[r²SCAN+rVV10] tetragonal TaSe4 (space group P4/mcc): cell volume per atom = 22.4 Å³/atom
[r2SCAN meta-GGA] tetragonal Fe4Mg (space group I4/m): site magnetic moment (max.) = 2.78 Bohr magnetons, μ_0M_s = 1.84 T, Fermi-level spin polarization magnitude = 56 %, energetic preference for ferromagnetism over the lowest-lying alternative ordering = 61 meV per magnetic atom
[AMSET without the carriers' screening of phonons (r²SCAN's bands fitted to HSE06's, with spin-orbit coupling)] rhombohedral ordered Mg0.5Zn0.5Te0.5Se0.5 (space group R3m): AMSET hole drift mobility at T = 600 K = 29 cm²/Vs, maximum p-type power factor at 600 K from AMSET = 5.6 μW/(cm K²), thermoelectric power from AMSET for 10¹⁹ holes/cm³ at 600 K = 318 uV/K, peak p-type ZT at 600 K with an assumed lattice thermal conductivity = 0.28, AMSET-calculated p-type mobility at 600 K along the axis with the second-highest mobility = 43 cm²/Vs, hole POP scattering rate at 600 K (undoped crystal) = 133.1 per ps
[r²SCAN+D4] rhombohedral Zr2AsTe2 (space group R-3m): density ρ = 6.42 g/cm³, energy relative to the most stable decomposition products = -16 meV per atom, D(EF) = 0.34 per eV per atom
[r2SCAN meta-GGA] Ca2Pt6As3 (space group P-62m): net magnetization = 0.00 μB/atom
[a fit to the RPA's screening (on r²SCAN's bands)] InGa2N3 (space group Cmc21): inverse range of the dielectric screening = 1.38 Å⁻¹
[r²SCAN+rVV10] orthorhombic ordered ZnSe0.8S0.2 (space group Imm2): net magnetization = 0.00 μB/atom
[r²SCAN+rVV10] sphalerite ZnSe, (110) facet: surface energy per unit area = 0.56 J m-2 [observed: surface energy = 0.6 J/m² ((110) face, fracture energy, fracture experiments)]
[r²SCAN+rVV10] tetragonal ordered MgSn0.5Ge0.5P2 (space group I-4): cell volume per atom = 23.3 Å³/atom
[r²SCANh] monoclinic NbSr3O6 (space group P21/c): computed minimum direct energy gap = 0.35 eV, density ρ = 4.95 g/cm³, energy relative to the most stable decomposition products = 113 meV per atom
[Boltzmann equation in r²SCAN] CuCd2BSe4 (space group I-4), temperature: 300: κl,avg at T = 300 K (r²SCAN) = 2.92 W/(m·K), minimum over directions of the lattice thermal conductivity κl at 300 K from r2SCAN Boltzmann transport = 2.47 W/(m·K), highest-to-lowest directional ratio of lattice thermal conductivity κl at 300 K obtained by solving the BTE with r2SCAN force constants = 1.27, mean ratio of phonon line width to phonon frequency at 300 K (DFT-BTE, r2SCAN) = 2.53 %, r2SCAN BTE coherent share of κ_lat at 300 K = 3.81 %
[Boltzmann equation in r²SCAN+U, with Ba's mass set to 20] BaV3O8 (space group P21/m), temperature: 300, grain: 50, mass of: Ba, mass: 20.0 (remark: without scattering by spins): Tr(κph)/3 at T = 300 K from the phonon Boltzmann equation at the r2SCAN+U level, with one atomic species assigned a different mass = 1.55 W/(m·K), κL along the highest-κL direction with one element's mass modified (BTE, r²SCAN+U, 300 K) = 2.23 W/(m·K), minimum over directions of the lattice thermal conductivity κl at 300 K from r2SCAN+U Boltzmann transport with mass substitution on one element = 0.99 W/(m·K), ratio of highest to lowest directional lattice thermal conductivity at 300 K from the Boltzmann transport equation with r2SCAN+U and a modified atomic mass for one element = 2.26, average isotopically pure lattice thermal conductivity at 300 K (BTE, r2SCAN+U, atomic mass of one element modified) = 1.55 W/(m·K), lattice thermal conductivity along the a axis at 300 K from the Boltzmann transport equation using r²SCAN+U, with the mass of one element altered = 1.44 W/(m·K)